First-principles data

rev-vdW-DF2 gives Cr on W's site beside O on Se's site in free-standing monolayer 2H-WSe2 a thermodynamically stable charge state with the Fermi level at mid-gap of 0.00 e.
RPBE on rescaled rev-vdW-DF2 geometries predicts that Al in place of one Co atom 4.1 Å below the Al/Co-terminated CoAl(110) surface (remark: the same calculation in rev-vdW-DF2 missed its lab check on pure metals) has an Al_Co defect formation energy (μ_Al from solid Al, μ_Co from ferromagnetic bulk Co) of 1.64 eV.
LAK on r2SCAN geometries predicts that a hydroxyl's O at interstitial H (charge +1) in non-crystalline Ga-Zn oxide of metal composition Ga:Zn = 1:1 (remark: such values missed their lab check; a learned potential made the glass; some sites include a lasting rearrangement of the glass) has an unsigned ¹⁷O QCC (C_Q), avg. of 7 sites of 5.78 MHz, a minimum absolute nuclear quadrupole coupling constant C_Q of oxygen-17 among 7 sites of 4.23 MHz, a maximum absolute nuclear quadrupole coupling constant C_Q of oxygen-17 among 7 sites of 7.04 MHz and a standard deviation (1σ) of the magnitude of the ¹⁷O quadrupolar coupling constant C_Q over 7 sites of 0.99 MHz.
r2SCAN on r2SCAN+rVV10 geometries gives an M-phase (P21/c) ZrO₂ (1̄11) film with 6 layers of metal ions and vacuum on both sides (bare, doped with 1 La for Zr and 1 interstitial H per 44 Å² cell, dopants in the second cation layer) (remark: the same calculation in r2SCAN+rVV10 missed its lab check) an energy change on moving La from the middle of the film to the given site (negative if favorable) of -0.085 eV per La.
r2SCAN+rVV10 predicts that a c-HfO₂ (111) slab in vacuum (Fm-3m, 5 cation layers) (at +3% biaxial strain, bare, held to its symmetry) (remark: not checked against measurements) has an in-plane stress along the 7.34 Å cell edge in the bulk crystal at the same strain (tensile positive) of 9.37 GPa, an in-plane normal stress of the equally strained bulk transverse to the 7.34 Å lattice vector (positive in tension) of 9.37 GPa and an in-plane shear stress along the 7.34 Å cell axis (absolute value, bulk reference at the same strain) of 0.00 GPa.
scalar-relativistic MP2 predicts that the Na–Sr pair (neutral atoms, isolated) (lowest electronic state found, head-on collision, by centre-of-mass energy) (remark: not checked against measurements) has a distance of closest approach at 1 eV of 2.692 Å, a distance of closest approach at 3 eV of 2.180 Å, a distance of closest approach at 10 eV of 1.653 Å, a distance of closest approach at 30 eV of 1.306 Å, a distance of closest approach at 100 eV of 0.953 Å and a distance of closest approach at 300 eV of 0.700 Å.
scalar-relativistic r2SCAN gives the Ge–Au pair (neutral atoms, isolated) (lowest electronic state found, classical scattering by the repulsive part of the potential, Au striking Ge at rest, by laboratory energy) (remark: not checked against measurements) a nuclear contribution to the stopping cross section at 371 eV of 692 eV Å², a nuclear contribution to the stopping cross section at 1114 eV of 1370 eV Å², a nuclear contribution to the stopping cross section at 3712 eV of 2570 eV Å² and a nuclear contribution to the stopping cross section at 11136 eV of 4290 eV Å².
RPBE + a Boltzmann size-effect model gives breithauptite (NiSb) (averaged over orientations, single crystal with fully diffuse surfaces) (remark: not checked against measurements; its bulk resistivity comes from a calculation that missed its lab check) a thin-film resistivity at 295 K and 5 nm thickness of 20.5 μΩ·cm, a thin-film resistivity at 295 K and 10 nm thickness of 15.8 μΩ·cm, a thin-film resistivity at 295 K and 20 nm thickness of 13.2 μΩ·cm and a thin-film resistivity at 295 K and 50 nm thickness of 11.8 μΩ·cm.
HSE06 hybrid DFT gives oxygen vacancy (V_O) in amorphous indium gallium zinc oxide with In:Ga:Zn = 1:3:2 (mean over 3 sites with 1 In + 1 Ga + 1 Zn around the O site, Fermi level at the conduction band minimum, against ½O2) (remark: a learned potential made the glass; not checked against measurements) an E_f (q = 0) of 3.54 eV.
RPBE predicts that a substitutional W impurity in face-centered cubic Co (remark: this method missed its lab check) has a hydrostatic strain-induced shift in formation energy at ΔV/V = -1.5% of 73 meV, a hydrostatic strain-induced shift in formation energy at ΔV/V = +1.5% of -69 meV, a formation energy relative to the unstrained crystal at -2% biaxial strain in the (111) plane of 154 meV, a formation energy relative to the unstrained crystal at +2% biaxial strain in the (111) plane of -120 meV, a formation energy relative to the unstrained crystal at -1% strain under [100] uniaxial stress of 13 meV and a formation energy relative to the unstrained crystal at +1% strain under [100] uniaxial stress of -12 meV.
HISS gives one added water molecule (whole or as two hydroxyls) in amorphous In-Ga-Zn oxide (In:Ga:Zn = 1:1:2) (at a site beside a void where it rests at charge 0 as two hydroxyls, with O bonded to Ga at 1.85 Å, Zn at 2.07 Å, and O bonded to Zn at 2.03 Å, In at 2.19 Å, Zn at 2.44 Å, Fermi level at the conduction band minimum, against water vapour) (remark: a learned potential made the glass; not checked against measurements, and a related check on crystals missed; without dispersion; one site in one model) an E_f (q = 0) of -1.07 eV.
r2SCAN + transition-state theory with r2SCAN vibrations predicts that interstitial Ir in Al₃Ir (P6₃/mmc) (remark: this method missed its lab check on diffusion in compounds; a lower path may exist; may depend on the cell's size; may not be converged with the cell's size; the crystal distorts easily, so it may depend on the cell; an unusually large prefactor, for which the harmonic approximation is untested) has a log₁₀ of the defect's own diffusivity parallel to c (cm²/s, not multiplied by defect concentration) at 300 °C of -20.7.
r2SCAN meta-GGA gives monoclinic HfO₂ (P21/c) alloyed with Ge at 25% of the metal sites (stress-free, one quasi-random Hf24Ge8O64 cell) (remark: not checked against measurements; the monoclinic phase is strongly distorted) an ε∞ (mean) of 4.50.
ωB97M-V//ωB97X-D3(BJ) gives the fragmentation of gaseous SiBrI₂⁺ to SiI₂⁺ and a neutral Br atom (remark: not checked against measurements) a ΔE_diss(0 K) of 3.57 eV.
transition-state theory on r2SCAN+rVV10 gives the reaction O-H* + GaEt3 → O-GaEt2* + C2H6 (first ligand exchange) on hydroxylated rutile SnO₂(110) at terminal and bridging OH coverages of 4.7 and 4.7 per nm² (1.29 nm² cell) (remark: this method missed its lab check on barriers; other bonds change too; sensitive to the slab's thickness) a common logarithm of the rate constant in s⁻¹ for the adsorbed reactant to cross the barrier at 100 °C of 8.3, a common logarithm of the rate constant in s⁻¹ for the adsorbed reactant to cross the barrier at 200 °C of 9.3, a common logarithm of the rate constant in s⁻¹ for the adsorbed reactant to cross the barrier at 300 °C of 9.9 and a common logarithm of the rate constant in s⁻¹ for the adsorbed reactant to cross the barrier at 400 °C of 10.3.
RPBE on r2SCAN+rVV10 geometries predicts that the TiN/AlN/TiN stack in short circuit ((0001)-oriented wurtzite film, Ti-terminated (111) electrodes) (8 cation planes thick, rock-salt TiN strained to fit the film, abrupt single-domain model) (remark: the same calculation in r2SCAN+rVV10 missed its lab check; sensitive to spin; includes any change in the interface's bonding) has an n-type SBH difference between polarization states (away from minus toward the electrode) of -0.32 eV.
optB88-vdW//rev-vdW-DF2 predicts that SiH₃OH* dissociation into SiH₃* and OH* on Ru(101̄5) (remark: the same calculation in rev-vdW-DF2 missed its lab check; it probably has a faster way to split; only an estimate, as no saddle converged; a reactant or product has no intact minimum) has an apparent activation barrier, referenced to the gas-phase reactant of -1.50 eV.
HSE06 on r2SCAN geometries gives an O atom (bonded to 2 In, 1 Ga and 1 Zn; 3.51 Å from the defect) at interstitial H (charge -1; as a hydroxyl; nearest metals Ga at 2.6 Å, Zn at 2.6 Å, Zn at 2.8 Å, In at 2.9 Å and In at 3.1 Å) in amorphous InGaZnO4 (remark: such values missed their lab check; a learned potential made the glass; metals trap two of the electrons, and in HSE06 such forms are almost never as stable as charge +1) a C_Q(¹⁷O) of -1.81 MHz.
PBEsol ΔSCF on r2SCAN+rVV10 geometries gives a C atom (bonded to H and 3 F) of intact adsorbed CHF3 on bare alpha-Al₂O₃ (0001) (coverage 0.73 per nm²) (remark: not checked against measurements; less sure, as electrons probably drifted into a level that the hole pulls down) a ΔEb(C 1s) relative to the C site with bonds to H and 3 F in an isolated CHF₃ molecule of -0.98 eV.
r2SCAN meta-GGA predicts that B on Si's site next to interstitial Li in diamond cubic Si (Fd-3m) (charge 0, C3v symmetry, atom: the defect's Li, with 1 B and 9 Si as neighbours) has an ωE (stiffest axis, all other atoms clamped) of 429 cm⁻¹, an Einstein-oscillator wavenumber ν̃_E for one atom vibrating along its second-stiffest axis in an otherwise rigid lattice of 427 cm⁻¹ and an Einstein-oscillator wavenumber ν̃_E for one atom vibrating along its axis of smallest force constant in an otherwise rigid lattice of 418 cm⁻¹.
HSE06 hybrid DFT gives a Si vacancy near the interface of SiO2 on Si(001) under 1.5% biaxial compression (7.7 Å into the Si from interface 1, at a site bonded to 4 Si) (remark: one site in one model) a net spin moment, q = +2 of 0.00 μB and a shortest Si-Si distance across the vacancy in charge state +2 of 3.05 Å.
CCSD(T)//PBE0-D3(BJ) predicts that the gas-phase reaction B(NHMe)3 → BH(NHMe)2 + HN=CH2 (remark: not checked against measurements) has a one-step enthalpy of the transition state relative to the reactants at 298 K of 317.2 kJ/mol.
PBEsol ΔSCF on r2SCAN+rVV10 geometries predicts that a surface Ta atom (bonded to 5 N, and to F of the adsorbate; 0.5 Å below the adsorbate-free surface's top heavy atom; one of 2 alike) beside reacted F2 (split into 2 × F (on Ta)) on bare cubic TaN(100), distorted (coverage 0.65 per nm²) (remark: its lab check passed, but had no case like this; the thin slab distorts; the surface is metastable, as it has a lower form; the slab is probably too thin, so it may be 0.4 eV off; other products may be lower) has a tantalum 4f7/2 core-electron binding energy shift (ΔCEBE) from the same level in the substrate of 0.20 eV.
r2SCAN meta-GGA gives the (0001) triple Shockley stacking fault with Zhdanov notation (9,3) in SiC (P6₃mc) (6H polytype, Zhdanov numbers counted towards the Si face) a dilatation normal to the fault plane of -0.014 Å and a change in electron potential energy across the fault in the direction of the cation face of -0.239 eV.